Simulation summary

Task: estimate the DFT-r2SCAN result for wurtzite-type AlN with magnesium substituted on 16.7% and silicon on 16.7% of the cation sites ((0001) film at -3% biaxial strain, one quasi-random Al32Mg8Si8N48 cell) (remark: not checked against measurements).
Answer: lattice parameter a 3.027 Å and unit-cell parameter c 5.074 Å

Task: estimate the DFT-PBEsol result for B1-phase Al0.75Sc0.25N with In occupying 4.17% of cation sites (stress-free, one quasi-random Al34Sc12In2N48 cell) (remark: not checked against measurements).
Answer: lattice parameter a 4.201 Å

Q: What does r²SCAN+rVV10 give for rutile TiO2 ((100) film at +1% biaxial strain, space group C2/m, the ideal rutile cell's axes) (remark: not checked against measurements; its symmetry isn't settled)?
A: The lattice parameter a is 4.527 Å, the lattice constant b is 4.630 Å, the c-axis length is 2.980 Å and the Vf.u. is 31.23 Å³.

Q: What does DFT-r2SCAN give for a random fcc Al0.833Zn0.167 alloy?
A: The lattice parameter a is 3.980 Å, the mean Al-Al bond length is 2.818 Å, the average aluminum-zinc bond length is 2.805 Å and the mean Zn-Zn bond length is 2.806 Å.